{"formula": "LaY7O12", "sg": "C2/c", "xc": "HSE06", "V/N [Å^3/atom]": 15}
{"formula": "B2BeC4N2", "sg": "P-3m1, #164", "xc": "r²SCAN+rVV10", "V/N [Å^3/atom]": 6}